- Cs2CaCdI6 (P-3m1): PBEsol+D3(BJ) (remark: doubtful: it includes the strain energy of another functional's geometry) formation energy -1.6 eV per atom
- rhombohedral La2PbTiO6 (R3), copper substituting for lead, 1 in 4: r²SCAN lattice constant a 5.866 Å, lattice constant c 15.17 Å, mean distance from the doped site to its 3 nearest neighbours 1.906 Å, change in volume per atom -2.857 %
- Pt2SSe (P-4m2): HSE calculated widest gap near the Fermi level 1.370 eV, calculated gap between filled and empty levels 1.370 eV
- monoclinic Ti2V3Si4 (P2_1/c): PET-OMat-S (machine-learned potential) (remark: without LO-TO splitting) highest zone-center phonon 499 cm⁻¹
- tetragonal TiPtAu (100) (P4/nmm), 10.1 Å film: AM05 density of states within about 0.2 eV of the Fermi level 0.775 states/eV per atom
- PdAuAl4 (P4/mmm), (101) surface, 13.7 Å film: r2SCAN+D3(BJ)-ATM+SOC density of states within about 0.2 eV of the Fermi level 0.415 states/eV per atom
- monoclinic GaAl2AsSb2 (Cm), neutral aluminum monovacancy (next to 1 As and 3 Sb), 36-atom cell, from the pure elements: r²SCAN formation energy 3.1 eV
- monoclinic Au4Ag3Sn2 (100) (C2/m), 17.5 Å film: GGA-PBEsol surface energy 0.8 J/m²
- monoclinic ordered InAs0.4Sb0.6 (C2/m), neutral interstitial indium, 30-atom cell, from the pure elements: GGA-PBEsol formation energy 0.7 eV
- triclinic ordered PbSnS1.5Te0.5 (100) (P-1), 20.7 Å film: GGA-PBEsol (remark: doubtful: the cells may differ in a second way, such as a distortion that only some of them made, so their differences needn't come from the stated change) electron affinity 4.6 eV
- monoclinic TiCu6Al6 (C2/m), neutral copper-on-aluminum antisite defect (site 1 of 3), 26-atom cell: r²SCAN density of states within about 0.4 eV of the Fermi level 0.340 states/eV per atom
- orthorhombic ZrCoSi3 (100) (Cmmm), 5.7 Å film: SevenNet-0 (machine-learned potential) surface energy 1.5 J/m²
- orthorhombic Ca6IrAg5 (010) (Cmmm), 7.6 Å film: HSEsol (remark: doubtful) density of states within about 0.2 eV of the Fermi level 0.404 states/eV per atom
- wurtzite MgSe (P6_3mc), antimony substituting for magnesium, 1 in 24: AM05 (remark: doubtful: it includes the strain energy of another functional's geometry) substitution energy 3.8 eV
- orthorhombic Sr2TiNbB8 (Immm): AM05 (remark: doubtful: it includes the strain energy of another functional's geometry) formation energy -0.4 eV per atom
- hexagonal HfZrCTe (P6_3mc), iodine substituting for tellurium, 1 in 8: PET-MAD-S 1.6 (machine-learned potential) substitution energy 1.0 eV
- monoclinic Ag2HgGeSeTe3 (010) (Cm), 13.3 Å film: GGA-PBEsol electron affinity 4.8 eV
- monoclinic Ag2Cr3TaS8 (P2/m), neutral hydrogen interstitial, 28-atom cell: r²SCAN (remark: not the ground state) calculated widest gap near the Fermi level 0.621 eV, calculated gap between filled and empty levels 0.621 eV
- rhombohedral WRuNiSi3 (R3m): MACE-MPA-0 (machine-learned potential) shear modulus (Hill average) 36.24 GPa, Young's modulus (Hill average) 101.1 GPa, elastic constant C11 189.2 GPa, elastic constant C12 133.2 GPa, elastic constant C13 139.6 GPa, elastic constant C33 267.4 GPa
- Ti5Te4 (I4/m): vdW-DF3-opt1 density of states within about 0.2 eV of the Fermi level 0.791 states/eV per atom
- monoclinic AuCuF6 (010) (P2_1/c), 5.5 Å film: r²SCAN surface energy 0.4 J/m²
- tetragonal Ca2Pd4InSb3 (P-4m2), neutral palladium-on-calcium antisite defect, 30-atom cell: HSEsol density of states within about 0.4 eV of the Fermi level 0.403 states/eV per atom
- RbKCa2Sb2 (P4mm), neutral Rb-on-K antisite, 24-atom cell, from the pure elements: GGA-PBEsol formation energy 0.0 eV
- hexagonal Ta4Rh3 (P6/mmm), neutral tantalum monovacancy (15-fold site), 28-atom cell, Rh-rich: MACE-MPA-0 (machine-learned potential) formation energy 3.0 eV